Calculated properties

When InScMgCa (F-43m) is calculated with r2SCAN, the D(E) averaged from about 0.2 eV below to about 0.2 eV above E_F is 0.585 states/eV per atom and the average Fermi velocity is 3.359 10⁵ m/s. When Cu2ScYGe2 (P3m1) (in the YScAu2Ge2 lattice) is calculated with LDA, the D(E) averaged from about 0.2 eV below to about 0.2 eV above E_F is 0.196 states/eV per atom. When AlTi3C (Pm-3m) (+0.75% [110] uniaxial strain) is calculated with SCAN, the D(E) averaged from about 0.2 eV below to about 0.2 eV above E_F is 0.565 states/eV per atom, the energy difference ΔE with respect to the unstrained lattice is 0.767 meV atom⁻¹ and the uniaxial normal stress (compression negative) is 1.689 GPa. When AlGaInSc (Pmmm) is calculated with PBEsol, the D(E) averaged from about 0.2 eV below to about 0.2 eV above E_F is 0.428 states/eV per atom, the G_VRH is 42.95 GPa, the Young's modulus E in the Hill approximation is 109.0 GPa, the Hill-averaged Poisson ratio is 0.269, the polycrystalline P-wave velocity is 4.853 km s⁻¹ and the polycrystalline transverse sound velocity is 2.729 km s⁻¹. We ran LDA on In3BN2P2 (P-4m2) ((001) in-plane biaxial strain of -1.5%) and found that its D(E) averaged from about 0.2 eV below to about 0.2 eV above E_F is 0.140 states/eV per atom. We ran MS-PBEl on GaAgY2 (Amm2) and found that its D(E) averaged from about 0.2 eV below to about 0.2 eV above E_F is 0.804 states/eV per atom and its average Fermi velocity is 3.112 10⁵ m/s. We ran r2SCAN+SOC on Pt3SrP (I4mm) (in the CaPt3P lattice) and found that its D(E) averaged from about 0.2 eV below to about 0.2 eV above E_F is 0.564 states/eV per atom. We ran LDA on YScZr (P3m1) and found that its D(E) averaged from about 0.2 eV below to about 0.2 eV above E_F is 1.287 states/eV per atom and its average Fermi velocity is 2.499 10⁵ m/s.